Simulation summary

Within LDA, cesium hexachlororhenate(IV) (space group Fm-3m, no. 225) is found to have a net magnetic moment of 0.33 μB per atom.